We ran a mean-field microkinetic model on r²SCAN+rVV10//rev-vdW-DF2 (worse than guessing on published processes) on thermal Ni(EtCp)2/O3 ALD of Ni on Ni(111) (doses: 10 Pa for 2 s then 100 Pa for 10 s, with 5 s purges) (remark: this model missed its lab check; the growth of metal is probably false, as such processes give oxides; the model has no sink for the precursor's carbon, so any that stays limits growth; saturation is unsure, as dense layers rebuild the surface; no growth of Ni, with solid NiO favoured; that may be false, as this functional puts deposition too far uphill) and found that its net Ni GPC at 100 °C is 0.00 atoms/nm².
We ran a mean-field microkinetic model on r²SCAN+rVV10//rev-vdW-DF2 (worse than guessing on published processes) on thermal ALD of NiSi with consecutive Ni(PF3)4, Si2Cl6 and H2 exposures on Ni/Si-terminated NiSi(010), axis setting b < a < c (doses: 10 Pa for 2 s then 100 Pa for 10 s then 100 Pa for 10 s, with 5 s purges) (remark: this model missed its lab check; no growth of NiSi; that may be false, as this functional puts deposition too far uphill) and found that its net Ni GPC at 100 °C is 0.00 atoms/nm², its net Si GPC at 100 °C is 0.00 atoms/nm², its net Ni GPC at 200 °C is 0.00 atoms/nm², its net Si GPC at 200 °C is 0.00 atoms/nm², its net Ni GPC at 300 °C is 0.00 atoms/nm² and its net Si GPC at 300 °C is 0.012 atoms/nm².